Simulation summary

According to r2SCAN meta-GGA, Al₄Au₃Cu₄ (space group #139) has an ε2^inter(0.5 eV) of 42, an ε2^inter(0.75 eV) of 35, an ε2^inter(1 eV) of 38, an ε2^inter(1.25 eV) of 30, an ε2^inter(1.5 eV) of 28 and an ε2^inter(2 eV) of 16.